Computed values

- AgCuZrMg (No. 216): TM mean atomic volume 17 Å³/atom
- LiSeSbS (No. 6): r2SCAN meta-GGA lowest zone-center optical phonon frequency (negative if imaginary) 80.10 cm-1
- AlZnMn4 (No. 65): r2SCAN meta-GGA mean atomic volume 11 Å³/atom
- C15 TiCo2 (Fd-3m), +3% biaxial strain in the (110) plane, other dimensions held: PET-MAD-S 1.6 (machine-learned potential) ΔE vs. the undeformed cell 27.15 meV atom⁻¹, average in-plane stress (σxx + σyy)/2 (tensile > 0) 11.53 GPa
- CuNi2MnN (No. 123): MACE-MPA-0 (machine-learned potential) (remark: not the ground state) lowest zone-center optical phonon frequency (negative if imaginary) 97.01 cm-1
- CuAgZnGeS4 (I-4), +3.38% shear strain between [110] and [001]: PET-OMAD-S (machine-learned potential) lowest zone-center optical phonon frequency (negative if imaginary) 59.03 cm-1
- Al2CuIrRu2 (No. 22): DFT-LDA DOS near EF (about ±0.2 eV) 0.844 states/eV per atom
- PtBaTe (No. 187): optB86b-vdW heat of formation -1.2 eV per atom
- Ag3Ni (No. 221): r2SCAN meta-GGA crystal density 10.22 g cm⁻³, mean NN distance 2.800 Å, a-axis length 3.960 Å, ⟨d⟩ from the Ag site to its 12 NNs 2.800 Å
- In2BaTeSe3 (No. 5): DFT (PBEsol) (remark: without LO-TO splitting) highest-frequency Γ mode without LO–TO splitting 226 cm-1
- WGe2 (I4/mmm): DFT (PBEsol) DOS near EF (about ±0.2 eV) 0.287 states/eV per atom, average vF 4.591 10⁵ m/s, polycrystalline shear modulus in the Voigt-Reuss-Hill approximation 145.6 GPa, Hill-averaged Young's modulus 348.7 GPa, elastic stiffness c11 342.5 GPa, elastic stiffness c12 132.5 GPa
- Sn2AuSb (No. 166), +3% biaxial strain parallel to (0001): HSE06 hybrid DFT mean atomic volume 26 Å³/atom
- BaV2As2O11 (R-3m), on the lattice of BaTa2As2O11: HSE06 hybrid DFT mean NN distance 1.813 Å, ⟨d⟩ from the V site to its 6 NNs 1.885 Å
- InAuTi (No. 216): PET-OMAD-S (machine-learned potential) heat of formation -0.3 eV per atom
- Au3Sr2Ge (No. 166), +1.5% (0001) biaxial strain, out-of-plane dimension fixed: DFT (PBEsol) lowest zone-center optical phonon frequency (negative if imaginary) 38.02 cm-1
- In2NP (P3m1), at 1 GPa: r2SCAN meta-GGA (remark: without LO-TO splitting) highest-frequency Γ mode without LO–TO splitting 546 cm-1
- Al5Ga2As2Sb5 (No. 160): PET-OMat-S (machine-learned potential) mean atomic volume 28 Å³/atom
- POFCl2 (No. 14), at 6 GPa: r²SCAN+D3(BJ) (remark: without LO-TO splitting) highest-frequency Γ mode without LO–TO splitting 1338 cm-1
- PdIrSi2 (No. 31): mBEEF (remark: doubtful: it includes the strain energy of another functional's geometry) heat of formation -0.6 eV per atom
- ZnNi4La (No. 65): SCAN+rVV10 DOS near EF (about ±0.2 eV) 0.622 states/eV per atom
- Ga5In2N4As3 (No. 8): PET-OMAD-S (machine-learned potential) lowest zone-center optical phonon frequency (negative if imaginary) 57.29 cm-1
- Cs5HBr2F2 (No. 12): DFT (PBEsol) (remark: doubtful: the cell and its end members may not have kept one structure) energy of mixing ΔE_mix (reference states: Cs5HF4 and Cs5HBr4, both in space group C2/m) 37.78 meV atom⁻¹
- SnInAg (No. 131): DFT (PBEsol) heat of formation 0.0 eV per atom
- FeCsF6 (No. 166): HSE06 hybrid DFT (remark: without LO-TO splitting) highest-frequency Γ mode without LO–TO splitting 686 cm-1
- MgCa4Se5 (No. 166): DFT (PBEsol) calculated minimum direct band gap 2.776 eV
- ZnKCsSiTe4 (No. 23): PET-OMat-S+D3(BJ) (machine-learned potential) polycrystalline transverse sound velocity 1.517 km s⁻¹, θD from elastic constants 156.3 K
- Li2MgCdSb2 (P-4m2): r2SCAN meta-GGA (remark: doubtful) electron band mass 0.19 m_e
- Li2HfI6 (R-3): DFT-LDA lowest zone-center optical phonon frequency (negative if imaginary) 54.10 cm-1
- InNaCs2Br2Cl4 (No. 139): DFT (PBEsol) average high-frequency dielectric constant 3.114, isotropically averaged refractive index n(λ → ∞) 1.765, linear birefringence (e-ray index minus o-ray index) 0.031
- Ag2PdZr (No. 139): r2SCAN meta-GGA mean atomic volume 18 Å³/atom
- Fr6H2BrCl3 (No. 8), +3% biaxial strain parallel to (100): HISS calculated energy band gap 4.0 eV
- Zn2BaGeSi (No. 107): SevenNet-0 (machine-learned potential) (remark: without LO-TO splitting) highest-frequency Γ mode without LO–TO splitting 216 cm-1